We ran optB88-vdW on rev-vdW-DF2 geometries on an ordered monolayer of the aminosilane C16H21NSi (O-H* + R-SiMe2(NMe2) → O-SiMe2R* + HNMe2, R = biphenyl-4-yl) on 4H-SiC(0001), with one OH on each top Si atom (remark: this kind of calculation missed its lab check; on the hexagonally stacked one of this polytype's two terraces; at one density or more, the reference surface relaxed to a lower form) and found that its energetically most favorable coverage on a per-molecule basis (out of 2.04, 2.44 and 3.05) is 2.04 molecules/nm².